{"compound": "monoclinic HfO₂", "system": "hafnium interstitial (Hfᵢ), charge +3, spin 1/2, about C1 symmetry, nucleus: Hf with 7 O at 2.06 to 2.19 Å, 3.28 Å from the atom with the most spin", "method": "DD-PBE0 on HSE06 geometries", "net spin on the atom (in its Voronoi cell) [electrons]": 0.005}
{"compound": "unimolecular decomposition of GeCl₂I₂(g) to GeClI₂(g) and Cl(g)", "method": "CCSD(T)//ωB97X-D3(BJ)", "remark": "not checked against measurements", "bond dissociation energy at 0 K [eV]": 3.60}
{"compound": "a-SiO₂ (4.1 OH/nm²)", "system": "reaction O-H* + Mo(NtBu)2(NMe2)2 → O-Mo(NtBu)2(NMe2)* + HNMe2 (Mo(NtBu)2(NMe2)2 = bis(tert-butylimido)bis(dimethylamido)molybdenum) at a full inhibitor layer of acetic acid (bound by AcOH + OH* → C2H3O2* + H2O; 3.4 per nm²), A = 1.45 nm² per cell", "method": "r2SCAN+rVV10", "remark": "an unconfirmed saddle; one patch of a glass that a learned potential made; the slab has a lower form", "reacting H-N distance at the transition state [Å]": 1.46, "reacting Mo-O distance at the transition state [Å]": 4.00, "reacting O-H distance at the transition state [Å]": 1.12, "reacting Mo-N distance at the transition state [Å]": 2.13}
{"compound": "Cu", "space_group": "Fm-3m, no. 225", "system": "freestanding 1.24-nm-thick (111)-oriented thin film, 6 atomic layers thick, top surface covered by an ordered fluorine overlayer at 9 atoms nm⁻², T = 300 K, current ∥ [10-1]", "method": "RPBE on rescaled r2SCAN geometries", "remark": "not checked against measurements", "ballistic conductance per width [G₀/nm]": 13.7, "ballistic conductance per cross-sectional area [×10¹⁵ S/m²]": 0.837, "ratio to the bulk's ballistic conductance per area": 0.749, "ratio to the bulk's conductivity (at the same constant relaxation time)": 0.577, "ratio to the clean film's ballistic conductance (along the same crystal direction)": 0.733}
{"compound": "gas-phase ion-pair formation e⁻ + NiPr2 → NiPr⁺ (rearranged) + iPr⁻ + e⁻", "system": "parent molecule: diisopropylaminyl radical", "method": "B2GP-PLYP-D3(BJ)//ωB97X-D3(BJ)", "remark": "not checked against measurements", "thermochemical threshold energy at 0 K [eV]": 9.74}
{"compound": "Ti(CH3)2Cp2 adsorbed on Si-terminated TiSi(210) (axes b < c < a)", "method": "detailed balance with unit sticking on rev-vdW-DF2", "remark": "this method missed its lab check on binding energies", "log10 of the desorption rate constant in s⁻¹ (200 °C)": 6.8, "log10 of the desorption rate constant in s⁻¹ (300 °C)": 8.7, "log10 of the desorption rate constant in s⁻¹ (400 °C)": 9.9}
{"compound": "Ru(tmm) adsorbed on Ru(0001) precovered with 11.8 O per nm²", "system": "1.02 nm² cell, tmm: trimethylenemethane", "method": "RPBE//rev-vdW-DF2", "remark": "the same calculation in rev-vdW-DF2 missed its lab check on clean surfaces", "formation energy (against Ru(s), CH4(g) and H2(g)) [eV]": 6.31}
{"compound": "amorphous InGaZnO4 (cooled at 3 K/ps)", "system": "O atom (bonded to 4 In at 2.09 to 2.39 Å), defect-free, quenched sample 3", "method": "HSE06 on r2SCAN geometries", "remark": "such values missed their lab check; a learned potential made the glass", "quadrupole coupling C_Q of ¹⁷O [MHz]": 2.60}
{"compound": "bare monoclinic ZrO2(-111)", "system": "N atom (bonded to 2 C and Si, and to Zr of the surface) of intact adsorbed SiMe3(NMe2), coverage 0.75 per nm²", "method": "PBEsol ΔSCF on r2SCAN+rVV10 geometries", "remark": "not checked against measurements", "core-level N 1s binding-energy shift (relative to N bonded to 2 C and Si in gaseous SiMe3(NMe2)) [eV]": 0.45}
{"compound": "AlSb", "space_group": "F-43m", "system": "As on Sb's site at the intrinsic stacking fault on (111), charge 0", "method": "r2SCAN (VASP)", "remark": "not checked against measurements", "segregation energy (on the site nearest the fault plane, negative if bound) [eV]": 0.021, "segregation energy (on the lowest site near the fault, negative if bound) [eV]": 0.007}
{"compound": "F occupying the oxygen site in amorphous 1:1:2 In-Ga-Zn oxide", "system": "charge state +1, fluoride ion, bond lengths F–Zn 2.10 Å, F–In 2.16 and 2.30 Å", "method": "DFT (r2SCAN)", "remark": "a learned potential made the glass", "highest harmonic wavenumber of the defect's atoms, with the host held [cm-1]": 348, "Bader charge of that F [e]": -0.80}
{"compound": "transition state for the insertion reaction RhCl₃ + SiH₂ → Rh(SiH₂Cl)Cl₂ in the gas phase", "system": "singlet PES, step 2/2", "method": "ωB97X-D3(BJ)", "magnitude of the imaginary frequency [cm-1]": 51, "total Hirshfeld charge on the first reactant's atoms [e]": -0.17}
{"compound": "a-InGaZnO (In:Ga:Zn = 3:1:2)", "system": "O atom (bonded to 2 In and 1 Ga; 3.06 Å from the defect) at an O vacancy holding two H (charge 0; as two H on metals; the missing O was bonded to 4 In; nearest metals In at 1.9 Å, In at 2.2 Å, In at 2.4 Å, In at 2.4 Å and Ga at 3.4 Å)", "method": "DFT (r2SCAN)", "remark": "such values missed their lab check; a learned potential made the glass", "quadrupole coupling C_Q of ¹⁷O [MHz]": 3.97, "field-gradient asymmetry η": 0.67}
{"compound": "unsupported 8-cation-layer (110) slab cleaved from ferroelectric o-Hf₀.₅Zr₀.₅O₂ (Pca21)", "system": "each surface takes up 3 O as peroxide per 37 Å² cell, polar direction c, Hf and Zr ordered in alternate layers", "method": "r2SCAN+rVV10", "remark": "not checked against measurements", "mean bond length in cation layer 7 (counted from the face with the higher vacuum level) [Å]": 2.127, "mean bond length in cation layer 8 (counted from the face with the higher vacuum level) [Å]": 2.137}
{"compound": "bixbyite In2O3", "space_group": "Ia-3", "system": "F on O's site next to N on O's site, in its lowest form at each charge", "method": "hybrid DFT (HSE06)", "remark": "the supercell may bias an open shell's anisotropy; not checked against measurements", "change in formation energy at a hydrostatic volume change of -1.5% (charge +1, Fermi level at the valence band top) [meV]": 76, "change in formation energy at a hydrostatic volume change of +1.5% (charge +1, Fermi level at the valence band top) [meV]": -76, "change in formation energy at +1% strain under uniaxial stress along [110] in the most favourable orientation (charge +1, Fermi level at the valence band top) [meV]": -52}
{"compound": "AlN(10-10), with one NH2 on each top Al and one H on each top N", "system": "reaction N-H* + SiH3(NiPr2) → N-SiH3* + HNiPr2 (first ligand exchange), 0.93 nm² cell", "method": "r2SCAN+rVV10", "remark": "this method missed its lab check on barriers; a higher saddle may lie on the way", "activation barrier (from the adsorbed state) [eV]": 0.82, "transition-state energy (relative to the separated reactants) [eV]": 0.27, "reverse barrier (from the adsorbed products) [eV]": 0.80, "overall barrier (largest rise from any state to a later one, desorption included) [eV]": 0.82}
{"compound": "reaction Rh(acac)(CO)2* → Rh(CO)2* + acac* on Rh(111) precovered with 10.2 H per nm²", "system": "1.57 nm² cell, acac: acetylacetonate", "method": "rev-vdW-DF2", "remark": "the barrier may be too high, as the path starts above the reactants' lowest state", "Rh-O distance in the transition state (breaking bond) [Å]": 3.03, "magnitude of the transition state's imaginary frequency (rigid slab) [cm-1]": 52, "net Bader charge on the adsorbate in the transition state [e]": -0.72, "zero-point correction to the forward barrier [eV]": -0.07}
{"compound": "Rh–Hg pair (neutral atoms, isolated)", "system": "lowest electronic state found, unrestricted calculation", "method": "scalar-relativistic MP2", "remark": "unlike r2SCAN's", "net number of unpaired spins (1.2 Å apart)": 5, "net number of unpaired spins (2.6 Å apart)": 1}
{"compound": "aqueous Si(OH)₃-OSiH₃ + F⁻ reaction (Si–O cleavage, SiO₂ cluster model)", "system": "extra explicit waters: 2, etchant: 1 M, mechanism: associative", "method": "DLPNO-CCSD(T)/CBS//B3LYP-D4 plus ωB97M-V/SMD solvation", "remark": "this method missed its lab check", "Gibbs energy of the reactant complex relative to the separated reactants (25 °C) [kJ/mol]": -1.4, "Gibbs energy of the first transition state relative to the separated reactants (Si-F forms, 25 °C) [kJ/mol]": 23.5, "Gibbs energy of the intermediate relative to the separated reactants (adduct, 25 °C) [kJ/mol]": 7.1, "Gibbs energy of the second transition state relative to the separated reactants (Si-O breaks, 25 °C) [kJ/mol]": 41.6, "Gibbs energy of the product complex relative to the separated reactants (25 °C) [kJ/mol]": 13.5}
{"compound": "an adlayer of atomic H on Co/Si-terminated CoSi(100)", "system": "1.17 nm² cell", "method": "RPBE//rev-vdW-DF2", "remark": "not checked against measurements", "mean formation energy per adsorbate (20.5 per nm², against H2(g)) [eV]": 0.01}
{"compound": "the reaction Al(N(CH3)2)2* + CuI* → Al(N(CH3)2)2I* + Cu* on Al-terminated θ-CuAl2(001)", "method": "RPBE//rev-vdW-DF2", "activation barrier from the separately adsorbed reactants [eV]": 0.68}
{"compound": "H-terminated Si(110) (one H per surface Si atom)", "system": "etch step (*Si)(*SiH)2SiH + H2(g) → (*SiH)2SiH2 + *SiH (H2 breaking the Si-Si back bond), simulation cell of 1.25 nm²", "method": "r2SCAN+rVV10", "Si-H distance at the transition state (a bond that the reaction forms, shorter of two) [Å]": 1.75, "Si-H distance at the transition state (a bond that the reaction forms, longer of two) [Å]": 2.15, "H-H distance at the transition state (a bond that the reaction breaks) [Å]": 0.89, "Si-Si distance at the transition state (a bond that the reaction breaks) [Å]": 3.08, "lower bound on the transition state's imaginary frequency [cm-1]": 935}
{"compound": "Ta on Mo's site beside O on S's site in free-standing monolayer 2H-MoS2", "method": "r2SCAN+rVV10", "remark": "not checked against measurements", "formation energy when neutral (from bcc Ta, O2 gas, bcc Mo and α-S) [eV]": -2.06}
{"compound": "CsCl-type LuPd", "method": "r2SCAN + Boltzmann transport", "remark": "this method missed its lab check", "phonon-limited resistivity at 295 K [μΩ cm]": 7.76, "phonon-limited resistivity at 373 K [μΩ cm]": 9.86, "phonon-limited resistivity at 673 K [μΩ cm]": 17.9}
{"compound": "an adatom of Sb on free-standing monolayer 1T-HfS2", "method": "hybrid DFT (HSE06)", "remark": "depends on the cell's size; a charge is only barely stable; such values missed their lab check", "transition level above valence band (0/-1) [eV]": 2.10, "transition level below conduction band (0/-1) [eV]": 0.08, "transition level relative to the vacuum level (0/-1) [eV]": -4.96}
{"compound": "gas-phase reaction SiMe4 + H2S → SiMe3(SH) + CH4", "method": "ωB97M-V//PBE0-D3(BJ)", "remark": "not checked against measurements", "reaction enthalpy at 298 K [kJ/mol]": -64.6, "Gibbs energy of reaction at 298 K and 1 bar [kJ/mol]": -67, "Gibbs energy of reaction at 500 K and 1 bar [kJ/mol]": -69, "Gibbs energy of reaction at 700 K and 1 bar [kJ/mol]": -70}
{"compound": "gas-phase ion-pair formation e⁻ + GaH2(OiPr) → GaH(OiPr)⁺ + H⁻ + e⁻", "method": "ωB97M-V//ωB97X-D3(BJ)", "remark": "not checked against measurements", "thermochemical threshold energy at 0 K [eV]": 9.37}
{"compound": "*MoOI₄ → *MoI₄ + *O on t-MoSi₂(112) (tetragonal phase, Si-terminated)", "method": "rev-vdW-DF2", "remark": "this method missed its lab check; an earlier saddle may be higher", "energy of the transition state relative to the gas-phase reactant [eV]": -3.83}
{"compound": "SnS-type monolayer of GeSe in its polar form", "system": "doped by two symmetric gates, carriers at 300 K, atoms held fixed", "method": "DFT (PBEsol)", "remark": "not checked against measurements; rough if the carriers fill a light pocket", "Fermi level minus the valence band maximum with 10×10¹³ holes per cm² [meV]": -461, "Fermi level minus the valence band maximum with 3×10¹³ holes per cm² [meV]": -215, "Fermi level minus the valence band maximum with 1×10¹³ holes per cm² [meV]": -125, "Fermi level minus the conduction band minimum with 1×10¹³ electrons per cm² [meV]": 33, "Fermi level minus the conduction band minimum with 3×10¹³ electrons per cm² [meV]": 113}
{"compound": "SiMe2Cl2 adsorbed on bare α-Al2O3(0001)", "system": "adsorbed without dissociation, 0.73/nm²", "method": "HSE06-D3//r2SCAN+rVV10", "remark": "not checked against measurements; at best metastable, as a reacted form is lower in r2SCAN+rVV10", "adsorption energy (negative if bound) [eV]": -1.27}
{"compound": "TiN(111), with a full layer of O in the places of the next N, and H on one O in three", "system": "reaction O-H* + Mo(MeCp)(CO)2(NO) → O-Mo(CO)2(NO)* + MeCpH (Mo(MeCp)(CO)2(NO) = dicarbonyl(methylcyclopentadienyl)(nitrosyl)molybdenum), 0.93 nm² cell", "method": "optB88-vdW//r2SCAN+rVV10", "remark": "r2SCAN+rVV10 missed its lab check on barriers; the path was followed in a higher electronic state", "activation barrier (from the adsorbed state) [eV]": 1.37, "transition-state energy (relative to the separated reactants) [eV]": 0.35}
{"compound": "aqueous cleavage of the Si-H bond of Si(SiH3)(CH3)(OH)-H (a cluster model of silicon with carbon) by OH⁻", "system": "3 extra explicit H2O, [etchant] = 1 M, associative alternative to the lowest pathway found", "method": "r2SCAN-D4/SMD//B3LYP-D4", "remark": "this method missed its lab check", "Gibbs energy barrier at 25 °C (largest rise from the reactants or any minimum reached first) [kJ/mol]": 53.6}